{"compound": "Y3C", "space_group": "R-3m", "system": "(11-20) surface, 7.1 Å film", "method": "r2SCAN+SOC", "density of states N(E) averaged over approximately E_F ± 0.2 eV [states/eV per atom]": 0.833}
{"compound": "tetragonal CuMoPt₂(110) slab", "space_group": "P4/mmm, tetragonal", "system": "7.8-Å-thick slab", "method": "r²SCAN", "mean NN distance [Å]": 2.630, "vertical distance between the film's topmost and bottommost nuclei [Å]": 5.826, "smallest interatomic separation [Å]": 2.587}
{"compound": "trigonal Ag₅Cu₄(10-10) slab", "space_group": "P31m, trigonal", "system": "8.3-Å-thick slab", "method": "r²SCAN", "specific surface energy [J/m2]": 1.14}
{"compound": "orthorhombic PtRhVW", "space_group": "Pmmm, orthorhombic", "method": "HISS", "density of states N(E) averaged over approximately E_F ± 0.4 eV [states/eV per atom]": 0.358}
{"compound": "PdNiCu4", "system": "(110) film, about 9 Å thick, with Zn for the outermost Cu", "method": "HSE", "remark": "doubtful", "density of states N(E) averaged over approximately E_F ± 0.2 eV [states/eV per atom]": 0.216}
{"compound": "monoclinic CdI₆Sn₂", "space_group": "C2/m, monoclinic", "method": "r2SCAN+D3(BJ)", "formation enthalpy [eV per atom]": -0.83}
{"compound": "Sr2SnO4", "space_group": "Cmce", "system": "In substituting for Sn, 1 in 4", "method": "r²SCAN", "a-axis length [Å]": 5.737, "b [Å]": 12.51, "c-axis lattice parameter [Å]": 5.860, "doped-site bond distance d_avg, averaged over the 6 nearest neighbours [Å]": 2.118, "change in cell volume per atom [%]": 1.089}
{"compound": "orthorhombic Cs₂Sb(010) slab", "space_group": "Pnma, orthorhombic", "system": "9.5-Å-thick slab", "method": "HISS", "remark": "doubtful", "electron affinity [eV]": 1.22}